{"formula": "C on Ga's site with added H near the interface of Al2O3 on GaN(0001)", "case": "3.3 Å into the GaN from interface 1, the Ga face, (0001), of GaN against Al2O3", "xc": "DFT (r2SCAN)", "remark": "one site in one model; one charge is only metastable; the passivant doesn't stay bonded at the defect; includes a wider rearrangement of the stack; the same calculation in HSE06 missed its lab check", "transition level above valence band of GaN (+3/+2) [eV]": -0.69}
{"formula": "V_N–2F complex near the SiO2/GaN(1-100) interface", "case": "0.5 Å into the GaN from interface 1", "xc": "TASK", "remark": "one site in one model; its depth differs with its charge; the same calculation in HSE06 missed its lab check", "transition level above valence band of GaN (+1/-1) [eV]": 2.52}